compound & space group & functional & result \\
\hline
In$_2$Mg$_2$O$_5$ & R3m & MACE-MPA-0 (machine-learned potential) & shear modulus (Hill average) 42.98 GPa; Young's modulus (Hill average) 115.4 GPa; elastic constant C11 191.1 GPa; elastic constant C12 130.2 GPa; elastic constant C13 69.67 GPa; elastic constant C33 186.3 GPa \\
Al$_2$Au$_2$S$_2$SeTe & P1 & DFT (PBEsol) & static dielectric constant 10.8 \\